First-principles data

RbYTiO4 (I4mm, no. 107) (with the lattice vectors of RbLaTiO4) was studied in PBEsol, where its calculated electronic band gap equals 2.07 eV.
TiPdSi2 (Pmc2_1, no. 26) was studied in PBEsol, where its E_form equals -0.56 eV/atom.
Mg2TlAlCl8 (Cmmm, no. 65) (at 1 gigapascals) was studied in PBE+D3, where its effective mass of electrons equals 0.57 mₑ.
TiVO4 (I-4m2, no. 119) (initialized in the F222 phase) was studied in LDA, where its calculated electronic band gap equals 0.00 eV.